Calculated properties

Compound, Symmetry, System, Method, Density of states within about 0.2 eV of the Fermi level [states/eV per atom], Mean Fermi velocity [10⁵ m/s]
palladium monosilicide (PdSi), "Pmmn, no. 59", at 8 GPa, GGA-PBE, 0.246, 7.232